{"formula": "SiCl₄ adsorption on Si(100)-2×1 with a single H on each atom of every dimer", "case": "coverage 0.85 per nm², intact", "xc": "r2SCAN+rVV10", "shortest nonbonded distance from Cl of the adsorbed species to H of the substrate surface [Å]": 2.98, "largest change in Si–Cl bond distance upon adsorption [Å]": 0.004}